Computed values

Compound, Space group, Functional, Result, measured
tetragonal Cu2LaSi2, #139, r2SCAN, theoretical E_g 0.00 eV, "band gap = 0 eV (ThCr2Si2 type, a metal, no gap)"
ZrIn3, Pm-3m, r2SCAN, ρ_calc 8.07 g/cc; energy relative to competing phases 56 meV/atom; E_coh per atom 3.50 eV/atom; electronic DOS g(E_F) 0.49 per eV per atom, -
rhombohedral La2CH, #166, r2SCAN, clean-limit coherence length 504 nm; London magnetic penetration depth of the defect-free crystal from r2SCAN 70 nm; twice the first moment of the Eliashberg function α²F(ω) in r2SCAN 336 meV²; logarithmic average phonon frequency ω_log in r2SCAN 16.9 meV, -
cubic MgRh2Si, #225, "phonons alone in r2SCAN, at 300 K", electron MFP at 300 K from r²SCAN 38.6 nm, -